compound & symmetry & theory & E$_{f}$ [eV atom⁻¹] \\
\hline
orthorhombic CaO$_{4}$SnZn & #74 & r2SCAN & -2.2 \\
monoclinic P$_{4}$Pd$_{7}$Y$_{3}$ & #12 & r2SCAN & -1.1 \\
monoclinic AuMg$_{8}$Pd$_{2}$ & #12 & r2SCAN & -0.4 \\
monoclinic MgTe$_{2}$Zn & #8 & r2SCAN+rVV10 & -0.8 \\